DFT results

trigonal In<sub>5</sub>SbTe<sub>9</sub> (P31m) / rev-vdW-DF2 (remark: doubtful) / mixing enthalpy with respect to P-3m1 Sb<sub>2</sub>Te<sub>3</sub> and P-3m1 In<sub>2</sub>Te<sub>3</sub> -10.31 meV per atom
monoclinic In<sub>4</sub>Sb<sub>2</sub>Te<sub>9</sub> (C2/m) / r2SCAN+rVV10 (remark: doubtful: it includes the strain energy of another functional's geometry) / mixing enthalpy with respect to P-3m1 Sb<sub>2</sub>Te<sub>3</sub> and P-3m1 In<sub>2</sub>Te<sub>3</sub> -20.71 meV per atom